{"formula": "orthorhombic K2SI3Br3", "sg": "Fmm2", "case": "(001)-plane biaxial strain: +1.6%", "xc": "r2SCAN meta-GGA", "electron effective mass m* [m_e]": 0.28}